First-principles data

Calculations on Li$_{4}$AsH [I4$_{1}$/a] with GGA-PBEsol yield an elastic tensor component C$_{13}$ of 17.93 GPa, an elastic tensor component C$_{33}$ of 71.81 GPa, an elastic tensor component C$_{44}$ of 20.25 GPa, a Voigt-Reuss-Hill Poisson ratio ν$_{VRH}$ of 0.331, a longitudinal sound speed in the polycrystalline material of 4.727 km/s and an isotropic aggregate V$_{S}$ of 2.376 km/s. With PBE+D3(BJ), we obtain for W$_{2}$Mo$_{2}$S$_{7}$Se [P3m1] an elastic tensor component C$_{13}$ of 11.22 GPa, an elastic tensor component C$_{33}$ of 66.78 GPa, an elastic tensor component C$_{44}$ of 21.70 GPa and a Voigt-Reuss-Hill Poisson ratio ν$_{VRH}$ of 0.202. With GGA-PBEsol, we obtain for ordered Zr$_{0.5}$Ti$_{0.5}$N [P4/mmm] an elastic tensor component C$_{13}$ of 111.4 GPa, an elastic tensor component C$_{33}$ of 613.3 GPa, an elastic tensor component C$_{44}$ of 138.8 GPa, a Voigt-Reuss-Hill Poisson ratio ν$_{VRH}$ of 0.241, a longitudinal sound speed in the polycrystalline material of 8.852 km/s and an isotropic aggregate V$_{S}$ of 5.173 km/s. Calculations on Li2SbNbO6 [R-3] with GGA-PBEsol yield an elastic tensor component C$_{13}$ of 105.0 GPa, an elastic tensor component C$_{33}$ of 265.9 GPa, an elastic tensor component C$_{44}$ of 116.4 GPa, a Voigt-Reuss-Hill Poisson ratio ν$_{VRH}$ of 0.225, a longitudinal sound speed in the polycrystalline material of 7.404 km/s and an isotropic aggregate V$_{S}$ of 4.412 km/s. With GGA-PBE, we obtain for Hf$_{2}$SnSiO$_{8}$ [I$\bar{4}$m2] an elastic tensor component C$_{13}$ of 134.0 GPa, an elastic tensor component C$_{33}$ of 414.9 GPa, an elastic tensor component C$_{44}$ of 52.77 GPa, a Voigt-Reuss-Hill Poisson ratio ν$_{VRH}$ of 0.359, a longitudinal sound speed in the polycrystalline material of 6.225 km/s and an isotropic aggregate V$_{S}$ of 2.922 km/s. Calculations on magnesium cadmium zinc telluride (MgCdZnTe$_{3}$) [P3m1] with GGA-PBE yield an elastic tensor component C$_{13}$ of 23.52 GPa, an elastic tensor component C$_{33}$ of 66.68 GPa and an elastic tensor component C$_{44}$ of 12.84 GPa. Calculations on beryllium zinc sulfide (BeZn$_{3}$S$_{4}$) [P3m1] with GGA-PBEsol yield an elastic tensor component C$_{13}$ of 47.99 GPa, an elastic tensor component C$_{33}$ of 167.2 GPa, an elastic tensor component C$_{44}$ of 32.30 GPa, a Voigt-Reuss-Hill Poisson ratio ν$_{VRH}$ of 0.301, a longitudinal sound speed in the polycrystalline material of 5.857 km/s and an isotropic aggregate V$_{S}$ of 3.126 km/s. With GGA-PBE, we obtain for GeHgTe$_{2}$ [R$\bar{3}$m] an elastic tensor component C$_{13}$ of 37.64 GPa, an elastic tensor component C$_{33}$ of 70.47 GPa, an elastic tensor component C$_{44}$ of 19.06 GPa, a Voigt-Reuss-Hill Poisson ratio ν$_{VRH}$ of 0.326, a longitudinal sound speed in the polycrystalline material of 3.080 km/s and an isotropic aggregate V$_{S}$ of 1.566 km/s. With GGA-PBEsol, we obtain for HfZn$_{2}$Ga intermetallic [P4/mmm] an elastic tensor component C$_{13}$ of 73.82 GPa, an elastic tensor component C$_{33}$ of 193.2 GPa, an elastic tensor component C$_{44}$ of 82.07 GPa, a Voigt-Reuss-Hill Poisson ratio ν$_{VRH}$ of 0.240, a longitudinal sound speed in the polycrystalline material of 4.672 km/s and an isotropic aggregate V$_{S}$ of 2.733 km/s. Calculations on lithium cobalt tantalum oxide (Li$_{2}$Co$_{3}$TaO$_{8}$) [R$\bar{3}$m] with GGA-PBE yield an elastic tensor component C$_{13}$ of 79.89 GPa, an elastic tensor component C$_{33}$ of 235.7 GPa, an elastic tensor component C$_{44}$ of 54.41 GPa, a Voigt-Reuss-Hill Poisson ratio ν$_{VRH}$ of 0.298, a longitudinal sound speed in the polycrystalline material of 6.083 km/s and an isotropic aggregate V$_{S}$ of 3.264 km/s. Calculations on Cd$_{4}$Zn$_{2}$SeS$_{5}$ [P3m1] with GGA-PBEsol yield an elastic tensor component C$_{13}$ of 44.59 GPa, an elastic tensor component C$_{33}$ of 113.9 GPa, an elastic tensor component C$_{44}$ of 16.60 GPa, a Voigt-Reuss-Hill Poisson ratio ν$_{VRH}$ of 0.356, a longitudinal sound speed in the polycrystalline material of 4.292 km/s and an isotropic aggregate V$_{S}$ of 2.029 km/s. With r2SCAN+D3(BJ), we obtain for scandium indium gallium oxide (ScIn$_{2}$GaO$_{6}$) [R3] an elastic tensor component C$_{13}$ of 126.2 GPa, an elastic tensor component C$_{33}$ of 262.5 GPa, an elastic tensor component C$_{44}$ of 74.94 GPa, a Voigt-Reuss-Hill Poisson ratio ν$_{VRH}$ of 0.321, a longitudinal sound speed in the polycrystalline material of 6.860 km/s and an isotropic aggregate V$_{S}$ of 3.519 km/s. Calculations on ordered ZrS$_{1.5}$Se$_{0.5}$ [P3m1] with PBE+D3(BJ) yield an elastic tensor component C$_{13}$ of 9.14 GPa, an elastic tensor component C$_{33}$ of 46.21 GPa, an elastic tensor component C$_{44}$ of 12.89 GPa and a Voigt-Reuss-Hill Poisson ratio ν$_{VRH}$ of 0.215. With r²SCAN, we obtain for gallium aluminum nitride (Ga$_{5}$AlN$_{6}$) [R3] an elastic tensor component C$_{13}$ of 96.37 GPa, an elastic tensor component C$_{33}$ of 403.3 GPa, an elastic tensor component C$_{44}$ of 100.8 GPa, a Voigt-Reuss-Hill Poisson ratio ν$_{VRH}$ of 0.255, an empirically estimated Vickers hardness of 17.66 GPa and a longitudinal sound speed in the polycrystalline material of 7.914 km/s. Calculations on ordered In$_{0.75}$Ga$_{0.25}$Se [P3m1] with PBE+D3(BJ) yield an elastic tensor component C$_{13}$ of 11.37 GPa, an elastic tensor component C$_{33}$ of 37.65 GPa and an elastic tensor component C$_{44}$ of 8.53 GPa. Calculations on ordered AlTe$_{0.5}$Se$_{0.5}$ [R3m] with LDA yield an elastic tensor component C$_{13}$ of 11.29 GPa, an elastic tensor component C$_{33}$ of 31.08 GPa, an elastic tensor component C$_{44}$ of 8.11 GPa and a Voigt-Reuss-Hill Poisson ratio ν$_{VRH}$ of 0.256.